Simulation summary

compound	space group	case	functional	electron affinity [eV]
antimony tritelluride	P-3m1	sheet, 2 layers	r2SCAN+D4	4.21
Zr2N2O (100)	C2/m	9.5 Å film	DFT (LDA)	3.24
ordered InSe0.5S0.5	Imm2	sheet, 1 layer	mTASK	3.47
TiSnPt2Se8	Cm	sheet, 1 layer	optB88-vdW	5.05